Calculated properties

* isolated neutral Ca–La atom pair, lowest-energy electronic solution found: scalar-relativistic r²SCAN E(HOMO) at a distance of 2 Å -2.43 eV, E(HOMO) at a distance of 2.2 Å -2.65 eV, E(HOMO) at a distance of 2.4 Å -2.86 eV, E(HOMO) at a distance of 2.6 Å -2.86 eV, E(HOMO) at a distance of 2.8 Å -2.80 eV
* aqueous conversion of [Fe(C6H6O7)(H2O)4]⁺ (octahedral, sextet, ligand bound by 1 alcohol O and 1 carboxyl O, protonated at carboxyl O ×2) to [Fe(C6H7O7)(OH)(H2O)4]⁺ (octahedral, sextet, ligand bound by 1 carboxyl O, protonated at alcohol O and carboxyl O ×2), balanced by liquid water; ligand, in any protonation state: citrate: r²SCAN-D4/SMD//B3LYP-D4 with no outer waters (remark: not checked against measurements) standard Gibbs free energy change at 25 °C 22.8 kJ mol⁻¹
* gaseous PHF, name: fluorohydridophosphorus: ωB97M-V//ωB97X-D3(BJ) ΔE_relax (cation, neutral geometry → cation geometry) -0.14 eV, E(anion, optimized) − E(anion, neutral geometry) -0.11 eV
* ZnO (hexagonal, P63mc) with 2.78% Y occupancy on the Zn site (1.2×10²¹ cm⁻³), neutral dopants in a periodic supercell, undoped r2SCAN lattice parameters, without SOC: TASK on r²SCAN geometries (remark: the same calculation in HSE06 missed its lab check) theoretical change in E_g on adding as many electrons to the undoped host in jellium -0.068 eV, upward shift of the absorption onset energy (pristine host, same electron density, uniform neutralising background) 1.225 eV, optical mass of the pristine host at the same free-electron density with compensating jellium 0.458 mₑ, bare plasma frequency ω_p of the dopant-free host with equally many electrons in jellium 1.88 eV
* amorphous SiO₂ with 4.1×10¹⁴ OH/cm², reaction [C2H3O2]* + Ru(cymene)(chd) → [C2H3O2]Ru(cymene)* + chd (Ru(cymene)(chd) = (1,3-cyclohexadiene)(p-cymene)ruthenium) at a full inhibitor layer of acetic acid (bound by AcOH + OH* → C2H3O2* + H2O; 3.4 per nm²), less one molecule per cell,, 1.45 nm² slab cell, gas phase at 10 Pa: transition-state theory on rev-vdW-DF2//r²SCAN+rVV10 (remark: not checked against measurements; from a constrained structure, not a true saddle; one patch of a glass that a learned potential made; the slab has a lower form; the true top may be higher; with estimated vibrations) log10 of the rate constant from the adsorbed state in s⁻¹ at 250 °C -16.6
* pristine (100) surface of TiN, reaction Ru(tmm)(CO)3 → Ru(tmm)(CO)2* + CO* (Ru(tmm)(CO)3 = tricarbonyl(trimethylenemethane)ruthenium) at a full inhibitor layer of trichloro(propyl)silane (bound by Si(nPr)Cl3 → SiC3H7Cl2* + Cl*; 1.7 per nm²), 1.78 nm² slab cell, gas phase at 10 Pa: transition-state theory on r²SCAN+rVV10 (remark: not checked against measurements; from a constrained structure, not a true saddle; the product can fall back, so it assumes a further step that takes 1 s; with estimated vibrations) log10 of the site-normalised net rate (s⁻¹) at 150 °C, parallel reactions not considered -7.5, log10 of the site-normalised net rate (s⁻¹) at 250 °C, parallel reactions not considered -7.7, log10 of the site-normalised net rate (s⁻¹) at 350 °C, parallel reactions not considered -8.6
* polar orthorhombic (Pca21) Hf0.5Zr0.5O2 with Y on 6.25% of the cation sites and compensating vacancies on 1.56% of the O sites, (111) film at -2% biaxial strain, one quasi-random Hf15Zr15Y2O63 cell, uniform polarization reversal through the tetragonal structure: DFT (LDA) (remark: the same calculation in r2SCAN+rVV10 missed its lab check; real films switch at far lower fields) theoretical intrinsic coercivity from the steepest slope of the polarization-reversal path, forward 8.1 MV/cm, backward intrinsic coercive field (maximum-slope estimate from the switching path) 6.8 MV/cm
* gas-phase dissociative electron attachment e⁻ + Ga(CH2SiMe3)Cl2 → GaCl2 + CH2SiMe3⁻: r²SCAN-D4//ωB97X-D3(BJ) (remark: not checked against measurements) thermodynamic threshold (T = 0 K) 2.37 eV
* the first transition state in the aqueous cleavage of the Si-N bond of Si(NHSiH3)3-NH2 (a cluster model of silicon nitride) by water (helped by H2PO4⁻), 3 further explicit waters, etchant at 1 mol/L, associative path; at this point: Si-O forms and H transfer: B3LYP-D4/C-PCM distance between the central Si and the leaving N 1.880 angstrom, imaginary frequency magnitude 609 cm^-1, length of the forming Si–O bond 1.979 angstrom, angle of the bond being formed to the leaving-group bond 80 degrees
* polar Pca2₁ phase of Hf₀.₅Zr₀.₅O₂ with 6.25 cat.% Al and 6.25 cat.% Ta, stress-free cell, one SQS of composition Hf₁₄Zr₁₄Al₂Ta₂O₆₄, uniform +P to -P reversal, polar ↔ spacer layers: DFT-PBEsol (remark: not checked against measurements; another path to the same state is lower) ferroelectric switching barrier 58.6 meV per formula unit
* low-density a-InGaZnO₄ (ρ = 5.53 g/cm³), Zn atom (neighbours O at 1.96, 1.99, 2.02 and 2.04 Å; nearest metal In at 2.99 Å; 2.67 Å from the defect) at interstitial H (charge +1; as a hydroxyl; nearest metals Zn at 2.4 Å, Zn at 2.5 Å, Zn at 2.7 Å, In at 3.1 Å and Ga at 3.4 Å): HSE06 ΔSCF on r²SCAN geometries (remark: not checked against measurements; a learned potential made the glass; includes a lasting rearrangement of the glass; without the cell's charged background, about 0.2 eV higher per unit of positive charge) Zn 2p core-level shift (CLS) from the mean Zn binding energy in the pristine film 0.14 eV
* pristine Ru(0001), reaction Hf(MeCp)2Me(OMe) → C14H19HfO* + H* (by C-H scission; Hf(MeCp)2Me(OMe) = methoxo(methyl)bis(methylcyclopentadienyl)hafnium) at a full inhibitor layer of butanal (bound by butanal → C4H7O* + ½ H2; 3.8 per nm²), 1.57 nm² slab cell, gas phase at 10 Pa: transition-state theory on r²SCAN+rVV10 (remark: not checked against measurements; a product has no bond to the surface, and might desorb; assumes that the H is carried off; the inhibitors move aside, over an unknown barrier; with estimated vibrations) log10 of the site-normalised net rate (s⁻¹) at 150 °C, parallel reactions not considered -11.9, log10 of the site-normalised net rate (s⁻¹) at 250 °C, parallel reactions not considered -10.5, log10 of the site-normalised net rate (s⁻¹) at 350 °C, parallel reactions not considered -9.5
* gaseous SiH3SiH, name: silylsilylene: CCSD(T)//ωB97X-D3(BJ) vertical ionization energy 8.88 eV, ionization energy (adiabatic) 8.31 eV
* gas-phase reaction ZnMe2 → ZnMe + Me: CCSD(T)//PBE0-D3(BJ) (remark: the same calculation in ωB97M-V missed its lab check) BDE at 298 K 319.9 kJ mol⁻¹
* gaseous SiMeCl⁻, doublet, anion of: chloro(methyl)silicon: ωB97X-D3(BJ) vibrational zero-point energy 0.999 eV, lowest harmonic vibrational frequency 178 cm^-1, maximum harmonic vibrational wavenumber 3081 cm^-1
* TiSi [Pnma], unsupported nanowire of diameter 0.76 nm with its axis along [100], made, modeled as a periodic Ti₁₀Si₁₀ cell of 20 atoms: RPBE on rescaled r²SCAN geometries (remark: functionals differ widely on its moments) highest atom-resolved magnetic moment 0.48 μB, lowest signed atom-resolved magnetic moment (positive along the largest moment) -0.04 μB, net total of the atom-resolved magnetic moments (20-atom cell) 1.73 μB